DFT (r2SCAN) predicts that V_O–2H complex near the interface of a-Al2O3 on a-SiO2 (5.2 Å from interface 1 on the amorphous Al2O3 side) (remark: one site in one model; a metastable level in HSE06; the passivant doesn't stay bonded at the defect; includes a wider rearrangement of the stack; an unsure charge correction; the same calculation in HSE06 missed its lab check) has a transition level above valence band of amorphous Al2O3 (+4/+3) of 2.91 eV.